{"compound": "O-deficient, Be-doped monoclinic HfO2 (P21/c), 9.38% of cation sites holding Be and 4.69% of O sites empty for charge neutrality", "system": "fully relaxed, single Hf29Be3O61 SQS", "method": "HSE06 on r2SCAN+rVV10 geometries", "remark": "not checked against measurements; the polar phase is strongly distorted; a more distorted form of the stress-free polar phase is lower", "highest occupied level relative to that of the polar Pca2_1 phase, aligned at the anions [eV]": 0.06, "conduction band minimum relative to that of the polar Pca21 phase (aligned at the anions) [eV]": -0.45}